Simulation summary

SnHfO4 in Cmmm / r²SCAN / density ρ: 8.09 g cm⁻³ / atomization energy per atom: 6.31 eV atom⁻¹